First-principles data

Task: estimate the rev-vdW-DF2 result for the band of the wag of NH2 bonded to Hf (one mode per cell) at the reacting site after the step O-HfBr3* + NH3 → O-HfBr2(NH2)* + HBr (earlier: HfBr4 binds at O-H and loses Br as HBr) on (101) surface of α-cristobalite SiO₂ with 4.9 Q³ silanols/nm² (1.6 nm² cell) (remark: not checked against measurements; the product may have lower forms; less sure, as it couples to atoms that were held).
Answer: infrared intensity I⊥ (per cell, field perpendicular to the surface plane) 27 km/mol